First-principles data

At the OFR2 level, Ti₅Ru in P4/mmm, no. 123 shows a volume of 16.1 Å³ per atom.
At the r²SCAN level, GeSi₁₀C in P3m1, no. 156 ((112̄0) biaxial strain, ε = +1.5%) shows a lattice constant c of 18.72 Å, a density of 2.643 g/cm³, a mean distance to the nearest neighbour of 2.254 Å, a shortest distance from C to its first shell of neighbours of 1.924 Å, a longest distance from C to its first shell of neighbours of 1.924 Å and a strain normal to the (11-20) plane of -0.868 %.